| compound | case | method | remark | E$_{ads}$ per H$_{2}$O on the clean slab (negative if exothermic) [eV] |
|---|---|---|---|---|
| freestanding Hf$_{0.5}$Zr$_{0.5}$O$_{2}$ membrane with (101) faces and 8 cation layers, derived from the centrosymmetric Pbcn polymorph | indexed with a = 4.9 Å, b = 5.7 Å, c = 5.2 Å, alternating Hf/Zr layers, coverage of 2 H$_{2}$O per 41 Å² surface cell on each side | r²SCAN on r²SCAN+rVV10 geometries | the same calculation in r2SCAN+rVV10 missed its lab check; the bare film is only metastable; it may have no barrier to the lower form; only metastable | -1.662 |
| free-standing (111) slab of cubic (Fm-3m) ZrO$_{2}$ with 5 cation layers | 2 H$_{2}$O(ads) per side per cell, cell area 45 Å² | r²SCAN on r²SCAN+rVV10 geometries | the same calculation in r2SCAN+rVV10 missed its lab check; the film left that phase as it relaxed, and what it became depends on the search; the bare film was held to its symmetry | -1.567 |